DFT results

formula	system	functional	remark	log10 of the net turnover frequency in s⁻¹ at 150 °C, neglecting competing reactions	log10 of the net turnover frequency in s⁻¹ at 250 °C, neglecting competing reactions	log10 of the net turnover frequency in s⁻¹ at 350 °C, neglecting competing reactions
dried a-SiO₂ with strained, exposed Si sites and 1.4 free OH/nm²	reaction [C4H9S]* + Hf(NMe2)4 → NMe2* + [C4H9S]Hf(NMe2)3 (Hf(NMe2)4 = tetrakis(dimethylamido)hafnium) at a full inhibitor layer of butanethiol (bound by BuSH → C4H9S* + H*; 0.7 per nm²), 10 Pa gas pressure, 1.45 nm² cell	transition-state theory on optB88-vdW//r²SCAN+rVV10	not checked against measurements; an unconfirmed saddle; one patch of a glass that a learned potential made; the separated products may be too high; the slab has a lower form; with estimated vibrations	-6.0	-3.1	-3.7
a-Si₃N₄ with 4.3 NH₂/nm² and 4.3 NH/nm²	reaction [C4H6O2]H* + RuO4 → [C4H6O2]ORuO2(OH)* at a full inhibitor layer of butanoic acid (bound by nPrCOOH + NH2* → C4H7O2* + NH3; 4.3 per nm²), less one molecule per cell,, 10 Pa gas pressure, 1.16 nm² cell	transition-state theory on rev-vdW-DF2//r²SCAN+rVV10	not checked against measurements; its edge-sharing tetrahedra may be unusually reactive; one patch of a glass that a learned potential made; the slab has a lower form; with estimated vibrations	-6.7	-5.4	-6.1